First-principles data

We ran HSE06 on an As interstitial defect (Asᵢ) in hafnon (hafnium silicate) (remark: a lower state may be missing; an unsure finite-size correction; the host's gap may be too narrow; this method missed its lab check) and found that its transition level above valence band (+5/+3) is 1.91 eV and its transition level below conduction band (+5/+3) is 5.33 eV. We ran r2SCAN on an Y–Zr defect pair (Y_Al–Zr_Al) in wurtzite aluminum nitride (lowest formation energy configuration for each q) (remark: not checked against measurements) and found that its transition level above valence band (+1/0) is 3.79 eV, its pressure coefficient of the transition level's height above the valence band (+1/0) is 6 meV/GPa and its pressure coefficient of the transition level's depth below the conduction band (+1/0) is 37 meV/GPa. When a Bi substitutional on Sb (Bi_Sb) in stibnite antimony sulfide (4c site, 6-fold coordinated by sulfur, average site–S distance 2.84 Å) is calculated with r2SCAN+rVV10 with HSE06 band edges (remark: spin-orbit coupling matters here, and is left out; a charge may not be stable; a lower state may be missing), the transition level above valence band (+2/0) is 0.27 eV and the transition level below conduction band (+2/0) is 1.55 eV. When a Be–Sc defect pair (Be_Si–Sc_Si) in 4H-silicon carbide (space group P6₃mc) (lowest formation energy configuration for each q) is calculated with DD-r2SCAN (remark: not checked against measurements), the transition level above valence band (0/-1) is 0.55 eV, the pressure coefficient of the transition level's height above the valence band (0/-1) is -18 meV/GPa and the pressure coefficient of the transition level's depth below the conduction band (0/-1) is 21 meV/GPa. We ran G0W0 from r2SCAN + r2SCAN relaxation energies on a Pd substitutional on Al (Pd_Al) in monoclinic Al₇BN₈ (space group Cm) (ordered-alloy cell, site 4b, N coordination number 4, mean interatomic distance to these N atoms 1.90 Å) (remark: less sure for a partly filled d or f shell; an unsure finite-size correction; the host's gap may be too narrow; not converged with the cell's size; not checked against measurements) and found that its transition level above valence band (-2/-3) is 3.95 eV. We ran r2SCAN+rVV10 with HSE06 band edges on a Cu substitutional on Mo (Cu_Mo) in 2H-molybdenum ditelluride (space group P6₃/mmc) (remark: less sure for a partly filled d or f shell; a charge may not be stable; this method missed its lab check) and found that its transition level above valence band (0/-1) is 0.73 eV, its transition level below conduction band (0/-1) is 0.46 eV, its transition level above valence band (-1/-2) is 0.85 eV and its transition level below conduction band (-1/-2) is 0.33 eV. When free-standing Janus MoSSe ML (2H) containing Ti at one Mo site is calculated with r2SCAN+rVV10+SOC (remark: such values missed their lab check), the transition level above valence band (+1/0) is -0.19 eV, the transition level below conduction band (+1/0) is 1.79 eV, the transition level relative to the vacuum level (+1/0) is -6.01 eV, the transition level above valence band (0/-1) is 0.64 eV, the transition level below conduction band (0/-1) is 0.95 eV and the transition level relative to the vacuum level (0/-1) is -5.17 eV. When a W substitutional on Sn (W_Sn) in ordered inverse spinel zinc orthostannate (space group P4₁22) is calculated with r2SCAN with HSE06 band edges + a polaron self-interaction correction (remark: spin-orbit coupling matters here, and is left out; less sure for a partly filled d or f shell; the host's gap may be too narrow), the transition level above valence band (+2/+1) is 2.27 eV and the transition level below conduction band (+2/+1) is 1.00 eV. We ran r2SCAN on a N–H defect pair (N_O–Hᵢ) in theta-aluminum oxide (lowest formation energy configuration for each q) (remark: the pair may not be bound; its two charges lie on unlike sites or axes; not checked against measurements) and found that its transition level above valence band (0/-2) is 4.94 eV, its pressure coefficient of the transition level's height above the valence band (0/-2) is 20 meV/GPa and its pressure coefficient of the transition level's depth below the conduction band (0/-2) is 25 meV/GPa. When Se on O's site in wurtzite ZnO (space group P63mc) (in its lowest form at each charge) is calculated with DD-r2SCAN (remark: not checked against measurements), the transition level above valence band (+2/+1) is 0.58 eV, the pressure coefficient of the transition level's height above the valence band (+2/+1) is -28 meV/GPa and the pressure coefficient of the transition level's depth below the conduction band (+2/+1) is 44 meV/GPa. We ran r2SCAN on an interstitial Ag atom in normal-density a-SiO₂ generated by bond switching (energetically preferred site of each cell, arithmetic mean over cells) (remark: not checked against measurements; the glass is a bond-switching model; inside a band) and found that its transition level above valence band (+2/+1) is -0.86 eV. When interstitial Ru in cubic Sc2O3 (space group Ia-3) is calculated with G0W0 from r2SCAN + r2SCAN relaxation energies (remark: a lower state may be missing; less sure for a partly filled d or f shell; an unsure finite-size correction; the host's gap may be too narrow; not converged with the cell's size; not checked against measurements), the transition level above valence band (+3/+2) is 1.62 eV. We ran HSE06 on a S–vacancy defect pair (S_O–V_Ga) in beta-gallium(III) oxide (4 O around the Ga site (mean 1.84 Å) and 3 Ga around the O site (mean 1.91 Å), M = 0 μ_B for charge -1, 1 μ_B for charge -2, charge -1 in its metastable form) (remark: the same atoms are lower as another defect; one charge is never the lowest (negative U)) and found that its transition level above valence band (-1/-2) is 2.69 eV and its transition level below conduction band (-1/-2) is 1.51 eV. We ran r2SCAN+rVV10+SOC on interstitial Mn inside the layer in free-standing monolayer 2H-MoSe2 (remark: the same atoms are lower as another defect; such values missed their lab check) and found that its transition level above valence band (+1/0) is 0.38 eV, its transition level below conduction band (+1/0) is 1.08 eV, its transition level relative to the vacuum level (+1/0) is -5.10 eV, its transition level above valence band (0/-1) is 1.51 eV, its transition level below conduction band (0/-1) is -0.05 eV and its transition level relative to the vacuum level (0/-1) is -3.97 eV. When a Zn substitutional on Ti (Zn_Ti) in tetragonal STO (total magnetization (μB): 0 for q = 0, 1 for q = -1) is calculated with DD-r2SCAN (remark: one charge is never the lowest (negative U); depends on the cell's size; may include a distortion of the host itself), the transition level above valence band (0/-1) is 1.18 eV and the transition level below conduction band (0/-1) is 2.57 eV. When a B interstitial defect (Bᵢ) in cubic ordered ZnSe₀.₂₅S₀.₇₅ (space group P-43m) (chemically ordered alloy) is calculated with r2SCAN with HSE06 band edges (remark: a lower state may be missing; the host's gap may be too narrow), the transition level above valence band (+1/0) is 1.79 eV, the transition level below conduction band (+1/0) is 1.24 eV, the transition level above valence band (0/-1) is 2.60 eV and the transition level below conduction band (0/-1) is 0.43 eV. When a Co substitutional on Al (Co_Al) in cubic ordered In₀.₂₅Al₀.₇₅P (space group P-43m) (chemically ordered alloy) is calculated with DD-RSH-CAM (remark: less sure for a partly filled d or f shell; a charge may not be stable; this method missed its lab check), the transition level above valence band (+1/0) is 0.10 eV and the transition level below conduction band (+1/0) is 2.45 eV. We ran r2SCAN on La on Zr's site next to Y on Zr's site in HfZrO4 (space group Pc) (an ordered alloy, in its lowest form at each charge) (remark: the pair may not be bound; its two charges lie on unlike sites or axes; not checked against measurements) and found that its transition level above valence band (0/-2) is 0.24 eV, its pressure coefficient of the transition level's height above the valence band (0/-2) is 6 meV/GPa and its pressure coefficient of the transition level's depth below the conduction band (0/-2) is 7 meV/GPa. We ran DD-r2SCAN on Hf on La's site next to a vacancy of La in hexagonal La2O3 (space group P-3m1) (in its lowest form at each charge) (remark: not checked against measurements) and found that its transition level above valence band (-2/-3) is 5.53 eV, its pressure coefficient of the transition level's height above the valence band (-2/-3) is 0 meV/GPa and its pressure coefficient of the transition level's depth below the conduction band (-2/-3) is 3 meV/GPa. When a vacancy of S in zinc-blende ZnS (space group F-43m) (net spin 0 μB at charge +2 and 1 μB at charge +1) is calculated with HISS (remark: one charge is never the lowest (negative U); this method missed its lab check), the transition level above valence band (+2/+1) is 2.43 eV and the transition level below conduction band (+2/+1) is 1.49 eV. When Pd on Cd's site in zinc-blende CdTe (space group F-43m) is calculated with DD-RSH-CAM (remark: spin-orbit coupling matters here, and is left out; less sure for a partly filled d or f shell; a charge may not be stable), the transition level above valence band (-1/-2) is 1.93 eV and the transition level below conduction band (-1/-2) is 0.03 eV. When P on O's site in free-standing monolayer BiOCl is calculated with dielectric-dependent range-separated hybrid r2SCAN (remark: one charge is never the lowest in HSE06 (negative U); such values missed their lab check), the transition level above valence band (+1/0) is 3.68 eV, the transition level below conduction band (+1/0) is 1.25 eV, the transition level relative to the vacuum level (+1/0) is -5.13 eV, the transition level above valence band (0/-1) is 2.16 eV, the transition level below conduction band (0/-1) is 2.77 eV and the transition level relative to the vacuum level (0/-1) is -6.64 eV. We ran HISS on a La–Cu defect pair (La_Hf–Cuᵢ) in monoclinic hafnia (space group P2₁/c) (spin state with total moment 0 μB for defect charge +2 and 1 μB for defect charge +1, metastable form of the defect at charge +1) (remark: this method missed its lab check) and found that its transition level above valence band (+2/+1) is 1.27 eV and its transition level below conduction band (+2/+1) is 5.31 eV. When Nb on N's site in free-standing monolayer h-BN is calculated with r2SCAN+rVV10+SOC (remark: the same atoms are lower as another defect; such values missed their lab check), the transition level above valence band (+1/0) is 1.20 eV, the transition level relative to the vacuum level (+1/0) is -4.84 eV, the transition level above valence band (0/-1) is 3.74 eV and the transition level relative to the vacuum level (0/-1) is -2.30 eV. When a Ge–Sn defect pair (Ge_Si–Sn_Si) in low quartz (silica) (total magnetization (μB): 1 for q = -1, 0 for q = -2) is calculated with DD-r2SCAN (remark: the same atoms are lower as another defect), the transition level above valence band (-1/-2) is 8.37 eV and the transition level below conduction band (-1/-2) is 2.21 eV. We ran r2SCAN+rVV10 with HSE06 band edges on a Cd substitutional on As (Cd_As) in monoclinic arsenic selenide (space group P2₁/c) (Wyckoff position 4e, coordinated by 3 Se at 2.42 Å on average) (remark: a charge may not be stable; this method missed its lab check) and found that its transition level above valence band (+3/+1) is 0.14 eV and its transition level below conduction band (+3/+1) is 1.86 eV. When a B–Si defect pair (B_Si–Si_N) in β-silicon nitride (3-coordinate N site, mean N–Si bond length 1.73 Å, spin-only moments 0 μB (charge +2) and 1 μB (charge +1)) is calculated with HSE06, the transition level above valence band (+2/+1) is 1.52 eV and the transition level below conduction band (+2/+1) is 4.24 eV. We ran DD-RSH-CAM on Ir on Ge's site in Ge4SeS3 (space group P-1) (an ordered alloy, on the 2i site with 2 S + 1 Se neighbours at a mean 2.48 Å) (remark: spin-orbit coupling matters here, and is left out; less sure for a partly filled d or f shell; a charge may not be stable) and found that its transition level above valence band (-2/-3) is 1.26 eV and its transition level below conduction band (-2/-3) is 0.31 eV. We ran r2SCAN on a Ge substitutional on P (Ge_P) in zinc blende indium phosphide (total magnetization (μB): 1 for q = 0, 0 for q = -1) (remark: this method missed its lab check) and found that its transition level above valence band (0/-1) is 0.15 eV and its transition level below conduction band (0/-1) is 0.88 eV. Experiment gives InP (zincblende, F-43m) a defect level above the valence band of 210 meV, or 0.21 eV (for Ge, deep acceptor). We ran rev-vdW-DF2 on free-standing 2H-phase WS₂ monolayer with one S atom replaced by NH₃ (remark: the same atoms are lower as another defect; such values missed their lab check) and found that its transition level above valence band (+1/0) is 0.01 eV, its transition level below conduction band (+1/0) is 1.85 eV, its transition level relative to the vacuum level (+1/0) is -5.92 eV, its transition level above valence band (0/-1) is 1.79 eV, its transition level below conduction band (0/-1) is 0.07 eV and its transition level relative to the vacuum level (0/-1) is -4.14 eV. We ran HSE06 on a Be–vacancy defect pair (Be_Ga–V_As) in zinc blende gallium arsenide (space group F-43m) (total magnetization (μB): 0 for q = +2, 1 for q = +1) (remark: one charge is never the lowest (negative U)) and found that its transition level above valence band (+2/+1) is 0.53 eV and its transition level below conduction band (+2/+1) is 0.82 eV. We ran r2SCAN on a S–vacancy defect pair (S_Si–V_Si) in diamond cubic silicon (lowest formation energy configuration for each q) (remark: the spin is unsure) and found that its transition level above valence band (+1/0) is 0.38 eV, its pressure coefficient of the transition level's height above the valence band (+1/0) is -47 meV/GPa and its pressure coefficient of the transition level's depth below the conduction band (+1/0) is 30 meV/GPa.